{"compound": "RuCu3S4", "space_group": "I-42m, No. 121", "system": "neutral S-on-Ru antisite defect, 32-atom cell, from the pure elements", "method": "GGA-PBEsol", "E_form [eV]": 1.72}
{"compound": "LaY2Ir7Cu2", "space_group": "C2/m, No. 12", "system": "Lu substitutional on Y, 1 in 6", "method": "GGA-PBEsol", "substitution energy [eV]": 0.02}
{"compound": "HfTi3Ta4Cr4", "space_group": "P2/m, No. 10", "method": "r²SCAN", "ρ [g/cc]": 11.06, "avg. NN distance r_NN [Å]": 2.619, "unit cell dimension a [Å]": 5.390, "cell length b [Å]": 4.898, "length of lattice vector c [Å]": 7.127, "β (conventional cell) [degrees]": 90.06}
{"compound": "Ga7AlAs8", "space_group": "R3, No. 146", "system": "Ti substitutional on Ga (site 3 of 3), 1 in 14", "method": "r²SCAN", "remark": "doubtful: the run may have ended in a false, metastable or unconverged electronic or spin state", "calculated width of the largest electronic gap close to E_F [eV]": 0.342, "calculated energy gap between occupied and unoccupied states [eV]": 0.000}
{"compound": "RhPt2", "space_group": "I4_1/amd, No. 141", "method": "GGA-PBEsol", "enthalpy of formation [eV atom⁻¹]": -0.01}
{"compound": "In4PAs2Sb(100) slab", "space_group": "I-42m, No. 121", "system": "12.3 Å film", "method": "LDA", "remark": "doubtful: it includes the strain energy of another functional's geometry", "surface energy per unit area [J/m²]": 0.96}
{"compound": "Cd4SnS4Se", "space_group": "R3m, No. 160", "method": "TASK", "calculated minimum vertical band gap [eV]": 1.770}
{"compound": "TaW4Mo4", "system": "(100) film, about 10 Å thick (on the ordered crystal's own axes), with Nb for the outermost Mo", "method": "HSE", "N(E) within ~0.2 eV of E_F [states/eV per atom]": 0.488}
{"compound": "Ti5ReMo2", "space_group": "Pmm2, No. 25", "method": "r²SCAN", "N(E) within ~0.4 eV of E_F [states/eV per atom]": 1.284, "polycrystalline shear modulus in the Voigt-Reuss-Hill approximation [GPa]": 49.86, "E_Hill [GPa]": 135.4, "ΔH_mix relative to Ti5Mo3 (Pmm2) and Ti5Re3 (Pmm2) [meV atom⁻¹]": 0.893, "polycrystalline Poisson's ratio ν (Hill average)": 0.358, "aggregate compressional wave velocity V_P [km/s]": 5.322}
{"compound": "ZrSnSe4", "space_group": "Cmc2_1, No. 36", "method": "rVV10", "calculated energy gap [eV]": 0.39}
{"compound": "InGeTe3", "space_group": "P-31m, No. 162", "method": "rev-vdW-DF2", "enthalpy of formation [eV atom⁻¹]": -0.16}
{"compound": "WMo2Ru5", "space_group": "Fmm2, No. 42", "system": "neutral W-on-Ru antisite defect (site 1 of 3), 32-atom cell", "method": "HSE", "N(E) within ~0.4 eV of E_F [states/eV per atom]": 0.698}
{"compound": "MgCu2SiS4", "space_group": "Pmn21", "system": "Mo substituting for Si, 1 in 4", "method": "HSE", "unit cell dimension a [Å]": 7.619, "cell length b [Å]": 6.497, "length of lattice vector c [Å]": 6.227, "average nearest-neighbor distance at the 4-coordinate dopant site [Å]": 2.295, "per-atom volume change ΔV/V_0 [%]": 1.536}
{"compound": "Rb2NaMnF6", "system": "(100) thin film, about 12 Å thick, with Cl for the outermost F", "method": "HSE12", "magnetic moment [μ_B/atom]": 0.40}
{"compound": "Ta2Ru3Co3", "space_group": "Pmm2, No. 25", "system": "Fe substitutional on Co (site 1 of 2), 1 in 12", "method": "r²SCAN+rVV10", "spin polarization ratio near the Fermi energy [%]": -37.21, "maximum site-projected spin moment [Bohr magnetons]": 2.526}
{"compound": "Sc5SiSe3S", "space_group": "Cm, No. 8", "method": "GGA-PBEsol", "aggregate compressional wave velocity V_P [km/s]": 5.996, "shear sound speed (polycrystalline) [km/s]": 3.455, "θ_D from elastic constants [K]": 426.8}
{"compound": "MgFeAlO4", "space_group": "Imma", "system": "Cl substituting for O (next to 2 Al, 1 Fe and 1 Mg), 1 in 16", "method": "LDA", "remark": "doubtful", "total spin magnetic moment of the cell [Bohr magnetons]": 0.038, "maximum site-projected spin moment [Bohr magnetons]": 3.780}
{"compound": "BeZn4S5", "space_group": "I-4m2, No. 119", "system": "In substitutional on Zn (site 2 of 2), 1 in 20", "method": "r²SCAN", "total spin magnetic moment of the cell [Bohr magnetons]": 1, "maximum site-projected spin moment [Bohr magnetons]": 0.247}
{"compound": "TaPt(110) slab", "space_group": "Cmcm, No. 63", "system": "10.8 Å film", "method": "N12", "remark": "doubtful: it includes the strain energy of another functional's geometry", "surface energy per unit area [J/m²]": 2.45}
{"compound": "Cu2CoSnSe4", "space_group": "I-42m", "system": "Bi substituting for Sn, 1 in 4", "method": "LDA", "remark": "doubtful: the moment doesn't fit the electron count, so bands are partly filled on this k-mesh", "total spin magnetic moment of the cell [Bohr magnetons]": 0.726, "maximum site-projected spin moment [Bohr magnetons]": 1.426}
{"compound": "TiIrAu", "space_group": "C2/m", "system": "(100) surface, 8.7 Å film", "method": "r²SCAN+SOC", "vacuum work function [eV]": 4.83}
{"compound": "RhPd(11-20) slab", "space_group": "P3m1, No. 156", "system": "5.4 Å film", "method": "r²SCAN", "avg. NN distance r_NN [Å]": 2.589, "film thickness (nucleus to nucleus) [Å]": 4.110, "min. internuclear distance [Å]": 2.526}
{"compound": "Ga4Se3Te3", "space_group": "Cm, No. 8", "system": "neutral Ga-on-Te antisite defect (site 2 of 3), 30-atom cell", "method": "r²SCAN", "average outward displacement of the defect's nearest neighbors [Å]": -0.068, "largest atomic shift in the host crystal [Å]": 0.157}
{"compound": "Hf2Se3", "space_group": "P-31c, No. 163", "system": "neutral Hf self-interstitial, 40-atom cell, Hf-rich", "method": "PET-MAD-S 1.6 (machine-learned potential)", "E_form [eV]": 0.66}
{"compound": "CaPb2SnTe2S2", "space_group": "P2/m", "method": "AM05", "remark": "doubtful: it includes the strain energy of another functional's geometry", "enthalpy of formation [eV atom⁻¹]": -0.67}
{"compound": "Cu2InGaSe2Te2(100) slab", "space_group": "C2, No. 5", "system": "14.7 Å film", "method": "HISS+SOC", "calculated energy gap [eV]": 1.88}
{"compound": "LiSc2NbO6", "space_group": "R3, No. 146", "system": "Ti substitutional on Nb, 1 in 4", "method": "HISS", "calculated width of the largest electronic gap close to E_F [eV]": 4.559, "calculated energy gap between occupied and unoccupied states [eV]": 1.201, "total spin magnetic moment of the cell [Bohr magnetons]": 1}
{"compound": "Hf3Zr5N8", "space_group": "P-1, No. 2", "method": "r²SCAN", "unit cell dimension a [Å]": 3.222, "cell length b [Å]": 5.604, "length of lattice vector c [Å]": 10.70}
{"compound": "NbFeGe(001) slab", "space_group": "Pnma, No. 62", "system": "10.5 Å film", "method": "PBEsol+SOC", "vacuum work function [eV]": 4.19}
{"compound": "CoAuSn6", "space_group": "R-3, No. 148", "system": "Fe substitutional on Co, 1 in 4", "method": "GGA-PBEsol", "spin polarization ratio near the Fermi energy [%]": -8.88, "total spin magnetic moment of the cell [Bohr magnetons]": 1.36, "maximum site-projected spin moment [Bohr magnetons]": 1.269}
{"compound": "Ta2Mn3Au", "space_group": "P6_3/mmc, No. 194", "method": "LDA", "N(E) within ~0.4 eV of E_F [states/eV per atom]": 1.014}
{"compound": "Li3VOF5", "space_group": "P1, No. 1", "system": "neutral F vacancy (site 3 of 5), 30-atom cell", "method": "HSE", "calculated energy gap between occupied and unoccupied states [eV]": 0.196, "total spin magnetic moment of the cell [Bohr magnetons]": 4, "maximum site-projected spin moment [Bohr magnetons]": 1.822}